Calculated properties

Task: estimate the scalar-relativistic ωB97M-V result for an isolated system of one neutral beryllium atom and one neutral strontium atom (lowest state found, referenced to the free atoms) (remark: not checked against measurements).
Answer: interatomic potential at 0.35 Å 961.5 eV, interatomic potential at 0.4 Å 692.4 eV, interatomic potential at 0.45 Å 506.9 eV, interatomic potential at 0.5 Å 378.8 eV, interatomic potential at 0.6 Å 225.8 eV and interatomic potential at 0.7 Å 144.1 eV

Task: estimate the scalar-relativistic CCSD(T) result for an isolated system of one neutral nitrogen atom and one neutral arsenic atom (lowest state found, referenced to the free atoms) (remark: not checked against measurements; less sure, as one determinant describes the pair poorly).
Answer: interatomic potential at 0.45 Å 655.3 eV

Task: estimate the scalar-relativistic PBE0 result for an isolated system of one neutral carbon atom and one neutral argon atom (lowest state found, referenced to the free atoms) (remark: not checked against measurements).
Answer: interatomic potential at 2.4 Å -0.013 eV

Q: What does scalar-relativistic PBE0 give for an isolated system of one neutral aluminum atom and one neutral zirconium atom (lowest state found, referenced to the free atoms) (remark: not checked against measurements)?
A: The interatomic potential at 0.2 Å is 9720.3 eV, the interatomic potential at 0.25 Å is 5992.6 eV, the interatomic potential at 0.3 Å is 3901.7 eV, the interatomic potential at 0.35 Å is 2677.9 eV, the interatomic potential at 0.4 Å is 1923.4 eV and the interatomic potential at 0.45 Å is 1421.1 eV.

Q: What does scalar-relativistic PBE0 give for an isolated system of one neutral nitrogen atom and one neutral palladium atom (lowest state found, referenced to the free atoms) (remark: not checked against measurements)?
A: The interatomic potential at 1 Å is 35.90 eV, the interatomic potential at 1.1 Å is 20.18 eV, the interatomic potential at 1.2 Å is 10.55 eV, the interatomic potential at 1.3 Å is 4.740 eV, the interatomic potential at 1.4 Å is 1.329 eV and the interatomic potential at 1.5 Å is -0.577 eV.

Task: estimate the scalar-relativistic MP2 result for an isolated system of one neutral lutetium atom and one neutral osmium atom (lowest state found, referenced to the free atoms) (remark: not checked against measurements; lacks spin-orbit coupling, which matters here; less sure, as one determinant describes the pair poorly; far from CCSD(T), as second order isn't enough).
Answer: interatomic potential at 1.8 Å -1.206 eV

Task: estimate the scalar-relativistic r2SCAN result for an isolated system of one neutral yttrium atom and one neutral iridium atom (lowest state found, referenced to the free atoms) (remark: not checked against measurements).
Answer: interatomic potential at 0.8 Å 632.4 eV, interatomic potential at 0.9 Å 378.9 eV and interatomic potential at 1 Å 228.3 eV

Q: What does scalar-relativistic MP2 give for an isolated system of one neutral silicon atom and one neutral tellurium atom (lowest state found, referenced to the free atoms) (remark: not checked against measurements)?
A: The interatomic potential at 0.25 Å is 7764.0 eV, the interatomic potential at 0.3 Å is 5181.3 eV, the interatomic potential at 0.35 Å is 3588.9 eV, the interatomic potential at 0.4 Å is 2529.0 eV, the interatomic potential at 0.45 Å is 1830.2 eV and the interatomic potential at 0.5 Å is 1360.5 eV.

Task: estimate the scalar-relativistic LDA result for an isolated pair of neutral H and Fe atoms (lowest electronic state found, relative to the separate atoms) (remark: not checked against measurements).
Answer: interatomic potential at 1.2 Å -1.846 eV and interatomic potential at 1.3 Å -2.485 eV

Task: estimate the scalar-relativistic PBE0 result for an isolated system of one neutral hydrogen atom and one neutral neon atom (lowest state found, referenced to the free atoms) (remark: not checked against measurements).
Answer: interatomic potential at 0.05 Å 2137.5 eV, interatomic potential at 0.07 Å 1381.3 eV, interatomic potential at 0.1 Å 842.8 eV, interatomic potential at 0.125 Å 603.8 eV, interatomic potential at 0.15 Å 450.2 eV and interatomic potential at 0.2 Å 268.0 eV

Q: What does scalar-relativistic MP2 give for an isolated system of one neutral sulfur atom and one neutral iodine atom (lowest state found, referenced to the free atoms) (remark: not checked against measurements)?
A: The interatomic potential at 1 Å is 154.0 eV, the interatomic potential at 1.1 Å is 105.2 eV, the interatomic potential at 1.2 Å is 71.35 eV, the interatomic potential at 1.3 Å is 47.32 eV, the interatomic potential at 1.4 Å is 30.41 eV and the interatomic potential at 1.5 Å is 18.75 eV.

Q: What does scalar-relativistic MP2 give for an isolated system of one neutral titanium atom and one neutral zinc atom (lowest state found, referenced to the free atoms) (remark: not checked against measurements)?
A: The interatomic potential at 1.1 Å is 55.28 eV, the interatomic potential at 1.2 Å is 36.19 eV, the interatomic potential at 1.3 Å is 24.33 eV, the interatomic potential at 1.4 Å is 16.55 eV, the interatomic potential at 1.5 Å is 11.47 eV and the interatomic potential at 1.6 Å is 8.280 eV.

Q: What does scalar-relativistic LDA give for an isolated system of one neutral vanadium atom and one neutral technetium atom (lowest state found, referenced to the free atoms) (remark: not checked against measurements)?
A: The interatomic potential at 1.2 Å is 23.96 eV, the interatomic potential at 1.3 Å is 9.229 eV, the interatomic potential at 1.4 Å is 0.658 eV, the interatomic potential at 1.5 Å is -4.030 eV and the interatomic potential at 1.6 Å is -6.331 eV.

Q: What does scalar-relativistic MP2 give for an isolated system of one neutral krypton atom and one neutral tantalum atom (lowest state found, referenced to the free atoms) (remark: not checked against measurements; lacks spin-orbit coupling, which matters here)?
A: The interatomic potential at 1.1 Å is 141.6 eV, the interatomic potential at 1.2 Å is 93.97 eV, the interatomic potential at 1.3 Å is 62.82 eV, the interatomic potential at 1.4 Å is 42.53 eV, the interatomic potential at 1.5 Å is 28.77 eV and the interatomic potential at 1.6 Å is 19.52 eV.

Task: estimate the scalar-relativistic CCSD(T) result for an isolated pair of neutral K and Sn atoms (lowest electronic state found, relative to the separate atoms) (remark: not checked against measurements).
Answer: interatomic potential at 0.3 Å 6554.6 eV, interatomic potential at 0.35 Å 4422.0 eV, interatomic potential at 0.4 Å 3108.0 eV, interatomic potential at 0.45 Å 2259.9 eV, interatomic potential at 0.5 Å 1691.8 eV and interatomic potential at 0.6 Å 995.3 eV

Task: estimate the scalar-relativistic MP2 result for an isolated system of one neutral lithium atom and one neutral sodium atom (lowest state found, referenced to the free atoms) (remark: not checked against measurements).
Answer: interatomic potential at 1.2 Å 5.768 eV, interatomic potential at 1.3 Å 4.235 eV, interatomic potential at 1.4 Å 3.189 eV, interatomic potential at 1.5 Å 2.427 eV, interatomic potential at 1.6 Å 1.836 eV and interatomic potential at 1.8 Å 0.950 eV